Compound; Space group; Method; Remark; Mean atomic volume [Å^3/atom]
Ti3Ir2PdAl3; P-62m, hexagonal; HSE; -; 15.1
Co3Ag2Ni3; P3m1, trigonal; GGA-PBEsol; -; 12.1
TaNbMoRh; P4mm, tetragonal; SCAN; -; 16.2
Gd3MoO6; R-3, rhombohedral; GGA-PBEsol; doubtful; 14.2